With DFT-HSE06, we obtain for RaBaHf2O6 in P4/mmm a heat of formation of -3.4 eV atom⁻¹.
Calculations on rhombohedral LiNi₃O₆ in R3, #146 with r2SCAN+U yield a density of 5.33 g/cm³, an E_hull (compound itself excluded from the hull) of 109 meV/atom and a density of states at the Fermi energy of 0.26 per eV per atom.
With the RPA on formation and cohesion (on PBEsol's orbitals), we obtain for PtIn2 in Fm-3m (remark: from fcc In) a RPA formation energy of -0.53 eV atom⁻¹.
Calculations on tetragonal Mn₂NiGe in P4/mmm, #123 with DFT-r2SCAN yield a net spin moment of 0.0 Bohr magnetons per atom.
With DFT-r2SCAN, we obtain for tetragonal CuFeBr₄ in P4̄2c, #112 a largest local moment of 3.71 Bohr magnetons, a net magnetization of 0.00 T and an energetic preference for ferromagnetism over the lowest-lying alternative ordering of -10 meV per magnetic atom.
With PBEsol+DMFT at 600 K with a fixed double counting, paramagnetic, we obtain for rhombohedral MgMn₄S₈ in R3̄m, #166 an Eg (DMFT, paramagnetic) of 0.0 eV, a largest equal-time local moment ⟨m_z²⟩^(1/2) from dynamical mean-field theory (DMFT) of 4.38 Bohr magnetons and a maximum single-axis long-lived local moment of the paramagnetic phase from DMFT of 4.3 Bohr magnetons.
Calculations on Au2O3 in Fdd2 with DFT-PBE yield a net spin moment of 0.0 Bohr magnetons per atom.
With DFT-r2SCAN, we obtain for orthorhombic Mn₃O₄ in Pbam, #55 a heat of formation of -2.0 eV atom⁻¹. In the lab, Mn3O4 (spinel) shows a formation enthalpy of -1388 kJ/mol.
Calculations on trigonal V₂ReO₆ in P3̄1m, #162 with DFT-r2SCAN yield a largest local moment of 1.25 Bohr magnetons, a net magnetization of 0.65 T, an absolute value of the spin polarization at EF of 99 % and an energetic preference for ferromagnetism over the lowest-lying alternative ordering of 10 meV per magnetic atom.
Calculations on NaTlCl2 in P63/mmc with DFT-HSE06 yield a calculated E_gap of 3.8 eV.
With AFQMC on cohesion (against r2SCAN), we obtain for tetragonal K₂NaCuH₆ in I4/mmm, #139 an AFQMC correction to the cohesive energy of -0.07 eV atom⁻¹.
With DFT-r2SCAN, we obtain for UBeAl in C2/m (no spin) a density of 9.42 g/cm³, a cohesive energy of 4.27 eV atom⁻¹ and a density of states at the Fermi energy of 1.131 per eV per atom.